First-principles data

Q: What does r²SCAN give for Ga5AuCa2 in Amm2?
A: The volume per atom is 20.8 Å^3/atom.

Task: estimate the r2SCAN+rVV10 result for W2PbTl2O8 in R-3m.
Answer: CBM effective mass 1.14 mₑ

Q: What does r²SCAN give for BaPdGa in P213?
A: The volume per atom is 27.3 Å^3/atom.

Task: estimate the rev-vdW-DF2 result for manganese bismuth telluride in R-3m.
Answer: ρ 7.38 g/cm³ and decomposition energy ΔE_d (compound minus competing phases) 39 meV/atom

Q: What does r²SCAN give for Bi2Pd3Ba in C2/m?
A: The ρ is 9.99 g/cm³, the decomposition energy ΔE_d (compound minus competing phases) is 24 meV/atom, the E_coh is 3.72 eV/atom and the N(E_F) is 0.49 per eV per atom.

Q: What does r²SCAN give for Eu3(BO3)2 in C2/c?
A: The elongation of the Wulff shape is 1.03, the degree of flatness of the equilibrium particle shape is 1.52, the area fraction of the dominant facet family in the Wulff shape is 21 %, the average surface energy of the equilibrium crystal shape is 0.76 J/m², the E_form (5 nm NP) is -2.963 eV/atom and the degree of sphericity of the equilibrium crystal habit is 0.923.

Task: estimate the r²SCAN result for the (0001) facet of Pt6Fe7 in R-3m.
Answer: r2SCAN-calculated energy of nondissociative adsorption of H2S -0.59 eV

Task: estimate the r²SCAN result for the (211) facet of Ir7Tm4Ge6 in Im-3m.
Answer: E_vac − E_F 4.03 eV